DFT results

1. Zn2GaTaN4 (Pbca): DFT (r2SCAN) bulk modulus B 167 GPa
2. Ni7Ti2 (C2/m): DFT (r2SCAN) average volume per atom 11 A^3/atom
3. OsRuWMg (210) surface (F-43m): DFT (r2SCAN) WF 4.2 eV
4. Pt9ZnAl17 (I-4m2), interstitial H: DFT (r2SCAN) interstitial hydrogen binding energy -0.60 eV, relaxation volume of one H interstitial 3.0 Å^3, change in total cell magnetisation on addition of one hydrogen atom 0.00 μ_B
5. Cu4LaP2 (P42/mnm): DFT (LDA) average volume per atom 14 A^3/atom
6. RhPt2 (I4/mmm): r2SCAN+rVV10 computed energy band gap 0.0 eV
7. NaCa2Mg8Rh4 (I4/mmm), (101) surface: DFT (r2SCAN) surface energy σ 0.8 J/m2
8. MnBaO2 (P3121): r2SCANh magnetic moment 0.0 μB/atom
9. KTe4 (P21/c): r2SCAN+rVV10 average volume per atom 38 A^3/atom
10. Y2BaO4 (Pnma): DD-r2SCANH with spin-orbit coupling computed energy band gap 5.9 eV
11. Hf3O (R-3c): DFT (r2SCAN) G 85 GPa, Young's modulus 217 GPa
12. grossular (Al2Ca3Si3O12): r2SCAN+U ΔSCF ΔE_Stokes(Ce³⁺) 0.25 eV
13. NiAgO2 (Pmmn): DFT (r2SCAN) formation energy from the elements -0.7 eV/atom
14. Cu2MgTe2 (R-3m): the study of doping limits (r2SCAN, against HSE06's band edges) Fermi-level limit for hole doping, measured upward from the top of the valence band -0.34 eV, n-type dopability limit below the conduction-band minimum (CBM) 1.41 eV
15. Pt2Ru3Ti3 (P2/m): DFT (r2SCAN) G 99 GPa, Young's modulus 260 GPa
16. GaBe2CuTe4 (I-42m): r2SCAN+rVV10 theoretical density 5.58 g/cm³, signed distance to the hull of all other phases (positive above) 18 meV/atom, E_coh 3.49 eV/atom
17. AlNd3LaLiO8 (Amm2): DFT (r2SCAN) (remark: 4f moments left out) magnetic moment 0.0 μB/atom
18. Co2SiB2 (Cmmm): DFT (r2SCAN) average volume per atom 8 A^3/atom
19. LiSc2I2Br (I4/mmm), face: (0 0 1): r2SCAN+rVV10 area-weighted mean surface energy from the Wulff construction 0.29 J/m2, area fraction of the dominant facet family in the Wulff shape 52 %, flatness of the equilibrium crystal shape 2.7, crystal elongation from the Wulff construction 1, Wulff shape sphericity Ψ 0.79, formation energy ΔEf for a 5 nm crystallite -1.062 eV/atom
20. PdNb2S4 (R-3m): r2SCAN+rVV10 theoretical density 5.39 g/cm³, signed distance to the hull of all other phases (positive above) 63 meV/atom, E_coh 5.38 eV/atom, DOS at the Fermi level 0.69 per eV per atom
21. IrSbP (Pbca): r2SCAN+rVV10 formation energy from the elements -0.6 eV/atom
22. Ge3I4Br2 (P21/c): r2SCAN+D4 theoretical density 4.62 g/cm³, signed distance to the hull of all other phases (positive above) 12 meV/atom
23. Ba3Sr2(BO3)3Br (C2221): r2SCAN+rVV10 average volume per atom 16 A^3/atom
24. Cd15Zn16AlPTe31 (P1), (011) surface: DFT (r2SCAN) surface energy σ 0.3 J/m2